First-principles data

We ran HSE06-D3(BJ)//r²SCAN+rVV10 on the reaction RuCp2 → Ru(C5H5)* + C5H5* (opening one of the surface's Si-Si bonds; RuCp2 = bis(cyclopentadienyl)ruthenium) on H/Si(110) (1 H on each first-layer Si) (1.25 nm² surface unit cell) (remark: r2SCAN+rVV10 missed its lab check on barriers; from a constrained structure, not a true saddle) and found that its activation energy E_a referenced to the adsorbed state is 3.41 eV and its TS energy relative to separated reactants is 2.89 eV.

We ran rev-vdW-DF2//r²SCAN+rVV10 on the reaction HfCp2Cl2 → C10H9Cl2Hf* + H* (by C-H scission; HfCp2Cl2 = dichlorobis(cyclopentadienyl)hafnium) on bare cobalt(0001) (0.84 nm² surface unit cell) (remark: r2SCAN+rVV10 missed its lab check on barriers; crowded by its periodic images; the adsorbed molecule has a nearly broken bond) and found that its activation energy E_a referenced to the adsorbed state is 0.90 eV.